Within HSE06 on r²SCAN+rVV10 geometries, an anatase TiO$_2$ supercell of 8 formula units with 1 Sc and 1 Sb substituting for Ti (lowest arrangement found, stress-free) (remark: the same calculation in r2SCAN+rVV10 missed its lab check; these methods wrongly put other TiO2 phases below rutile) is found to have an E$_{rel}$ (rutile reference) of -37.7 meV per formula unit.

La-doped brookite TiO$_2$ (2 La on Ti sites and 1 oxygen vacancy per 8 f.u.) (lowest arrangement found, stress-free) was studied in DFT (LDA) (remark: the same calculation in r2SCAN+rVV10 missed its lab check; the rutile cell is probably only metastable; the rutile cell is partly reconstructed; the brookite cell is probably only metastable; the brookite cell is partly reconstructed; these methods wrongly put other TiO2 phases below rutile; the brookite cell's phonons weren't tested), where its E$_{rel}$ (rutile reference) equals -160.3 meV per formula unit.

Mg/F co-substituted TiO$_2$ (α-PbO$_2$ type, 8 f.u., 1 Mg replacing Ti and 2 F replacing O) (lowest arrangement found, stress-free) was studied in DFT (LDA) (remark: the same calculation in r2SCAN+rVV10 missed its lab check; these methods wrongly put other TiO2 phases below rutile; the α-PbO2-type cell's phonons weren't tested), where its E$_{rel}$ (rutile reference) equals -7.6 meV per formula unit.

Within r²SCAN+rVV10, an α-PbO$_2$-type TiO$_2$ supercell (8 formula units) containing 2 Sn on the Ti sublattice (one quasi-random cell, stress-free) (remark: this method missed its lab check; these methods wrongly put other TiO2 phases below rutile; the α-PbO2-type cell's phonons weren't tested) is found to have an E$_{rel}$ (rutile reference) of -38.6 meV per formula unit.

Within DFT (LDA), the 8-formula-unit anatase TiO$_2$ supercell with 2 Te substituted for Ti (one quasi-random cell, stress-free) (remark: the same calculation in r2SCAN+rVV10 missed its lab check; these methods wrongly put other TiO2 phases below rutile) is found to have an E$_{rel}$ (rutile reference) of -21.7 meV per formula unit.

Dy-doped brookite TiO$_2$ (2 Dy on Ti sites and 1 oxygen vacancy per 8 f.u.) (lowest arrangement found, stress-free) was studied in HSE06 on r²SCAN+rVV10 geometries (remark: the same calculation in r2SCAN+rVV10 missed its lab check; the brookite cell is probably only metastable; the brookite cell is partly reconstructed; these methods wrongly put other TiO2 phases below rutile; the brookite cell's phonons weren't tested), where its E$_{rel}$ (rutile reference) equals -157.2 meV per formula unit.

anatase TiO2 with 4 interstitial H and 1 Ti vacancy in 8 formula units (lowest arrangement found, stress-free) was studied in HSE06 on r²SCAN+rVV10 geometries (remark: the same calculation in r2SCAN+rVV10 missed its lab check; these methods wrongly put other TiO2 phases below rutile), where its E$_{rel}$ (rutile reference) equals -61.2 meV per formula unit.

an anatase TiO$_2$ supercell of 8 formula units with 1 Sc and 1 Ta substituting for Ti (lowest arrangement found, stress-free) was studied in HSE06 on r²SCAN+rVV10 geometries (remark: the same calculation in r2SCAN+rVV10 missed its lab check; these methods wrongly put other TiO2 phases below rutile), where its E$_{rel}$ (rutile reference) equals -88.9 meV per formula unit.

anatase TiO$_2$:Pb (2 Pb replacing Ti, 2 O vacancies, 8-formula-unit cell) (lowest arrangement found, stress-free) was studied in DFT (LDA) (remark: the same calculation in r2SCAN+rVV10 missed its lab check; the rutile cell is probably only metastable; the rutile cell is partly reconstructed; the anatase cell is probably only metastable; these methods wrongly put other TiO2 phases below rutile), where its E$_{rel}$ (rutile reference) equals -67.7 meV per formula unit.

brookite TiO2 with 1 Al for Ti and 1 Cl for O in 8 formula units (lowest arrangement found, stress-free) was studied in HSE06 on r²SCAN+rVV10 geometries (remark: the same calculation in r2SCAN+rVV10 missed its lab check; these methods wrongly put other TiO2 phases below rutile; the brookite cell's phonons weren't tested), where its E$_{rel}$ (rutile reference) equals -35.2 meV per formula unit.

Al-doped brookite TiO$_2$ (2 Al on Ti sites and 1 oxygen vacancy per 8 f.u.) (lowest arrangement found, stress-free) was studied in DFT (LDA) (remark: the same calculation in r2SCAN+rVV10 missed its lab check; a lower form of the rutile cell exists; a lower form of the brookite cell exists; these methods wrongly put other TiO2 phases below rutile; the brookite cell's phonons weren't tested), where its E$_{rel}$ (rutile reference) equals -28.2 meV per formula unit.

anatase TiO2 with 2 La for Ti and 1 W for Ti in 8 formula units (lowest arrangement found, stress-free) was studied in HSE06 on r²SCAN+rVV10 geometries (remark: the same calculation in r2SCAN+rVV10 missed its lab check; the rutile cell is partly reconstructed; the anatase cell is probably only metastable; the anatase cell is partly reconstructed; these methods wrongly put other TiO2 phases below rutile), where its E$_{rel}$ (rutile reference) equals -136.1 meV per formula unit.

Pb/F co-substituted TiO$_2$ (α-PbO$_2$ type, 8 f.u., 1 Pb replacing Ti and 2 F replacing O) (lowest arrangement found, stress-free) was studied in HSE06 on r²SCAN+rVV10 geometries (remark: the same calculation in r2SCAN+rVV10 missed its lab check; the α-PbO2-type cell is partly reconstructed; functionals give different forms of the α-PbO2-type cell; these methods wrongly put other TiO2 phases below rutile; the α-PbO2-type cell's phonons weren't tested), where its E$_{rel}$ (rutile reference) equals 60.1 meV per formula unit.

Within r²SCAN+rVV10, Ca/F co-substituted TiO$_2$ (α-PbO$_2$ type, 8 f.u., 1 Ca replacing Ti and 2 F replacing O) (lowest arrangement found, stress-free) (remark: this method missed its lab check; these methods wrongly put other TiO2 phases below rutile; the α-PbO2-type cell's phonons weren't tested) is found to have an E$_{rel}$ (rutile reference) of -33.0 meV per formula unit.

an α-PbO$_2$-type TiO$_2$ supercell of 8 formula units with 1 Ti replaced by Zn and another 1 by W (lowest arrangement found, stress-free) was studied in r²SCAN+rVV10 (remark: this method missed its lab check; these methods wrongly put other TiO2 phases below rutile; the α-PbO2-type cell's phonons weren't tested), where its E$_{rel}$ (rutile reference) equals -31.3 meV per formula unit.

Bi-substituted anatase TiO$_2$ with 2 Bi on the Ti sublattice and 1 vacancy on the O sublattice per 16 f.u. (lowest arrangement found, stress-free) was studied in DFT (LDA) (remark: the same calculation in r2SCAN+rVV10 missed its lab check; the rutile cell can't hold a distortion that may lower it; the anatase cell is partly reconstructed; these methods wrongly put other TiO2 phases below rutile), where its E$_{rel}$ (rutile reference) equals -28.1 meV per formula unit.

Within DFT (LDA), α-PbO2-type TiO2 with 2 Gd for Ti and 1 O vacancy in 16 formula units (lowest arrangement found, stress-free) (remark: the same calculation in r2SCAN+rVV10 missed its lab check; the rutile cell is partly reconstructed; the rutile cell can't hold a distortion that may lower it; the α-PbO2-type cell is partly reconstructed; these methods wrongly put other TiO2 phases below rutile; the α-PbO2-type cell's phonons weren't tested) is found to have an E$_{rel}$ (rutile reference) of -84.3 meV per formula unit.

an anatase TiO$_2$ supercell of 8 formula units with 1 B and 1 Ta substituting for Ti (lowest arrangement found, stress-free) was studied in DFT (LDA) (remark: the same calculation in r2SCAN+rVV10 missed its lab check; these methods wrongly put other TiO2 phases below rutile), where its E$_{rel}$ (rutile reference) equals 14.7 meV per formula unit.

an α-PbO$_2$-type TiO$_2$ supercell of 8 formula units with 1 Ti replaced by Dy and another 1 by Ta (lowest arrangement found, stress-free) was studied in r²SCAN+rVV10 (remark: this method missed its lab check; the α-PbO2-type cell is partly reconstructed; these methods wrongly put other TiO2 phases below rutile; the α-PbO2-type cell's phonons weren't tested), where its E$_{rel}$ (rutile reference) equals -98.0 meV per formula unit.

TiO$_2$ in the anatase structure with 1 interstitial Ga accompanying 3 Ga-for-Ti substitution per 12 formula units (lowest arrangement found, stress-free) was studied in DFT (PBEsol) (remark: the same calculation in r2SCAN+rVV10 missed its lab check; the rutile cell can't hold a distortion that may lower it; these methods wrongly put other TiO2 phases below rutile), where its E$_{rel}$ (rutile reference) equals -37.7 meV per formula unit.

α-PbO2-type TiO2 with 1 Ga for Ti and 1 V for Ti in 8 formula units (lowest arrangement found, stress-free) was studied in DFT (PBEsol) (remark: the same calculation in r2SCAN+rVV10 missed its lab check; these methods wrongly put other TiO2 phases below rutile; the α-PbO2-type cell's phonons weren't tested), where its E$_{rel}$ (rutile reference) equals -28.5 meV per formula unit.

an α-PbO$_2$-type TiO$_2$ supercell (16 formula units) containing 1 Si on the Ti sublattice (stress-free) was studied in DFT (LDA) (remark: the same calculation in r2SCAN+rVV10 missed its lab check; these methods wrongly put other TiO2 phases below rutile; the α-PbO2-type cell's phonons weren't tested), where its E$_{rel}$ (rutile reference) equals -23.3 meV per formula unit.

Y/Cl co-substituted TiO$_2$ (α-PbO$_2$ type, 8 f.u., 2 Y replacing Ti and 2 Cl replacing O) (lowest arrangement found, stress-free) was studied in DFT (LDA) (remark: the same calculation in r2SCAN+rVV10 missed its lab check; the α-PbO2-type cell is probably only metastable; the α-PbO2-type cell is partly reconstructed; these methods wrongly put other TiO2 phases below rutile; the α-PbO2-type cell's phonons weren't tested), where its E$_{rel}$ (rutile reference) equals -61.6 meV per formula unit.

TiO$_2$ (anatase, 16 f.u.) with Ba on 1 of the Ti sites and 2 H in interstitial positions (lowest arrangement found, stress-free) was studied in r²SCAN+rVV10 (remark: this method missed its lab check; the rutile cell is partly reconstructed; the rutile cell can't hold a distortion that may lower it; these methods wrongly put other TiO2 phases below rutile), where its E$_{rel}$ (rutile reference) equals -63.4 meV per formula unit.

an α-PbO$_2$-type TiO$_2$ supercell (8 formula units) containing 7 Ge on the Ti sublattice (one quasi-random cell, stress-free) was studied in DFT (LDA) (remark: the same calculation in r2SCAN+rVV10 missed its lab check; these methods wrongly put other TiO2 phases below rutile; the α-PbO2-type cell's phonons weren't tested), where its E$_{rel}$ (rutile reference) equals 54.4 meV per formula unit.

the 8-formula-unit anatase TiO$_2$ supercell with 5 Hf substituted for Ti (one quasi-random cell, stress-free) was studied in r²SCAN+rVV10 (remark: this method missed its lab check; these methods wrongly put other TiO2 phases below rutile), where its E$_{rel}$ (rutile reference) equals 13.6 meV per formula unit.

brookite-phase TiO$_2$ with 3 of the Ti sites in 8 formula units occupied by Te (one quasi-random cell, stress-free) was studied in r²SCAN+rVV10 (remark: this method missed its lab check; these methods wrongly put other TiO2 phases below rutile; the brookite cell's phonons weren't tested), where its E$_{rel}$ (rutile reference) equals -112.8 meV per formula unit.

Within r²SCAN+rVV10, Y-substituted anatase TiO$_2$ with 2 Y on the Ti sublattice and 1 vacancy on the O sublattice per 12 f.u. (lowest arrangement found, stress-free) (remark: this method missed its lab check; the rutile cell can't hold a distortion that may lower it; these methods wrongly put other TiO2 phases below rutile) is found to have an E$_{rel}$ (rutile reference) of -14.4 meV per formula unit.

Within r²SCAN+rVV10, an α-PbO$_2$-type TiO$_2$ supercell of 16 formula units with 1 Ti replaced by Be and another 2 by Ta (lowest arrangement found, stress-free) (remark: this method missed its lab check; the rutile cell is partly reconstructed; the rutile cell can't hold a distortion that may lower it; the α-PbO2-type cell is partly reconstructed; these methods wrongly put other TiO2 phases below rutile; the α-PbO2-type cell's phonons weren't tested) is found to have an E$_{rel}$ (rutile reference) of -9.7 meV per formula unit.

α-PbO2-type TiO2 with 1 Hf for Ti in 8 formula units (stress-free) was studied in DFT (LDA) (remark: the same calculation in r2SCAN+rVV10 missed its lab check; these methods wrongly put other TiO2 phases below rutile; the α-PbO2-type cell's phonons weren't tested), where its E$_{rel}$ (rutile reference) equals -44.2 meV per formula unit.

Within DFT (PBEsol), Gd-substituted anatase TiO$_2$ with 2 Gd on the Ti sublattice and 1 vacancy on the O sublattice per 8 f.u. (lowest arrangement found, stress-free) (remark: the same calculation in r2SCAN+rVV10 missed its lab check; the anatase cell is probably only metastable; the anatase cell is partly reconstructed; these methods wrongly put other TiO2 phases below rutile) is found to have an E$_{rel}$ (rutile reference) of -112.0 meV per formula unit.

Within HSE06 on r²SCAN+rVV10 geometries, V/N co-substituted TiO$_2$ (α-PbO$_2$ type, 8 f.u., 1 V replacing Ti and 1 N replacing O) (lowest arrangement found, stress-free) (remark: the same calculation in r2SCAN+rVV10 missed its lab check; these methods wrongly put other TiO2 phases below rutile; the α-PbO2-type cell's phonons weren't tested) is found to have an E$_{rel}$ (rutile reference) of 9.7 meV per formula unit.